{"formula": "Mo3Si", "sg": "Pm-3n", "case": "Rh on Si's site, rich limits set by the pure elements or spontaneous vacancies, ignoring other compounds", "xc": "optB86b-vdW on r2SCAN geometries", "remark": "not checked against measurements", "solution energy of Rh under Mo-rich conditions, relative to bulk Rh [eV]": -0.03, "solution energy of Rh under Si-rich conditions, relative to bulk Rh [eV]": 1.19}
{"formula": "MoN", "sg": "Pnma", "case": "In on N's site", "xc": "optB86b-vdW on r2SCAN geometries", "remark": "not checked against measurements; the perfect host can distort, which makes this less sure", "E_sol(In) vs. bulk In and N2 [eV]": 9.14}
{"formula": "amorphous-phase HfAl2O5", "case": "one triplet O2 molecule, lowest-energy site in one cell, centered 0.89 Å from the nearest atom of the pristine glass, shortest contact O–Hf 2.43 Å", "xc": "rev-vdW-DF2 on r2SCAN+rVV10 geometries", "remark": "not checked against measurements; a learned potential made the glass; bonds of the glass change; the search can miss sites where the gas takes an electron or reacts", "incorporation energy E_inc (free-gas reference, negative means bound) [eV]": 0.70}
{"formula": "NiSi", "sg": "Pnma", "case": "Ca on Si's site, rich limits set by the pure elements or spontaneous vacancies, ignoring other compounds", "xc": "PBEsol on r2SCAN geometries", "remark": "not checked against measurements", "solution energy of Ca under Ni-rich conditions, relative to bulk Ca [eV]": 0.74, "solution energy of Ca under Si-rich conditions, relative to bulk Ca [eV]": 1.92}